DFT results

Crystal, Symmetry, System, Theory, ⁷Li Fermi contact coupling A_iso [MHz], Anisotropic ⁷Li hyperfine constant b (A∥ = a + 2b) [MHz], ⁷Li quadrupole coupling constant (QCC) [MHz], Atomic spin population (Voronoi partitioning) [electrons]
monoclinic Ga2O3, -, "complex of a substitutional iron impurity at the gallium site and a substitutional lithium impurity at the gallium site (Fe_Ga–Li_Ga), charge 0, spin 5/2, on the Ga site with 4 O at a mean 1.84 Å and the Ga site with 6 O at a mean 2.00 Å, about C1 symmetry, nucleus: Li with 4 O at 1.81 to 2.00 Å, part of the defect, 3.27 Å from the atom with the most spin", r2SCAN on HSE06 geometries, -0.41, -0.60, 0.16, 0.000
wurtzite ZnO, "P6_3mc, no. 186", "complex of a substitutional lithium impurity at the zinc site and a zinc vacancy defect (Li_Zn–Vac_Zn), charge -1, spin 1, about C1 symmetry, nucleus: Li with 4 O at 1.92 to 1.99 Å, part of the defect, 1.99 Å from the atom with the most spin", PBEsol on HSE06 geometries, -1.36, 0.92, -0.08, -0.002